BEEF-vdW gives tetragonal Ir₁₂Co₂Ru [I4/m] (remark: doubtful: it includes the strain energy of another functional's geometry) a formation energy referenced to the I4/m phases of Ir₄Co and Ir₄Ru of 4.505 meV per atom.